{"formula": "RbBi4Se7", "sg": "C2/m", "xc": "r2SCAN", "volume [Å³ per atom]": 33.7}